Simulation summary

Calculations on Al(acac)Cl2 adsorbed on Al-terminated NiAl(100) (acac: acetylacetonate) with detailed balance with unit sticking on optB88-vdW//rev-vdW-DF2 (remark: the same calculation in rev-vdW-DF2 missed its lab check on binding energies; an adsorbate has partly split) yield a log10 of the thermal desorption rate constant k_des in s⁻¹ at 200 °C of -19.5, a log10 of the thermal desorption rate constant k_des in s⁻¹ at 300 °C of -12.6 and a log10 of the thermal desorption rate constant k_des in s⁻¹ at 400 °C of -7.9.